[DFT-r2SCAN] (4-3-11)-oriented Ca13Bi3Se4I9 surface [R3, rhombohedral]: surface formation energy = 0.33 J/m^2